Calculated properties

formula & symmetry & case & method & remark & surface formation energy [J/m2] \\
\hline
YScAlN$_{3}$ & P3m1 & (11$\bar{2}$0) surface plane, 8.0 Å thick & PBEsol & - & 2.3 \\
TiSe & Pnma & (100) surface plane, 6.4 Å thick & RPBE & doubtful: it includes the strain energy of another functional's geometry & 0.8 \\